Calculated properties

DFT (PBEsol) predicts that MnCoW2O8 [P2] has a formation energy of -1.86 eV atom⁻¹.

TPSS gives NiCuSn2 [P-6m2, No. 187] (remark: doubtful: it includes the strain energy of another functional's geometry) a formation energy of -0.14 eV atom⁻¹.

DFT (PBEsol) gives Co3NiSi4 [R3, No. 146] a formation energy of -0.69 eV atom⁻¹.

SevenNet-l3i5 (machine-learned potential) predicts that ordered Sr0.5Ca0.5HfO3 [P4/mmm, No. 123] has a formation energy of -3.31 eV atom⁻¹.

DFT (PBE) gives CrRh2O4 [Fd-3m] (remark: doubtful: it includes the strain energy of another functional's geometry) a formation energy of -0.75 eV atom⁻¹.

DFT-LDA gives TaWMoN3 [R3, No. 146] (remark: doubtful: it includes the strain energy of another functional's geometry) a formation energy of -1.16 eV atom⁻¹.

SevenNet-l3i5 (machine-learned potential) gives ordered In0.625Sc0.375N [Cmm2, No. 35] a formation energy of -0.57 eV atom⁻¹.

PBE+U gives Na2ScFeF7 [Imma, No. 74] a formation energy of -3.37 eV atom⁻¹.